transition-state theory on HSE06-D3(BJ)//r2SCAN+rVV10 (no better than guessing on published processes) run on amorphous MoO₃ surface (4.1 OH nm⁻²) representing the native oxide on Mo relative to the amorphous SiO₂ surface (4.1 OH nm⁻²), initial uptake of HfCl4 after the inhibitor butylphosphonic acid (100 Pa; a full layer wherever it stays), precursor gas at 10 Pa (remark: r2SCAN+rVV10 missed its lab check on sticking probabilities; first steps on ideal surfaces, not a film's selectivity; one patch of a glass that a learned potential made; the slab has a lower form; this approach missed its lab check on selectivity; uptake on SiO2 may be too high; uptake on oxidised Mo is rough) finished: log10(rate on oxidised Mo / rate on SiO₂) at 150 °C = 0.0, log10(rate on oxidised Mo / rate on SiO₂) at 250 °C = 0.0, log10(rate on oxidised Mo / rate on SiO₂) at 350 °C = 0.0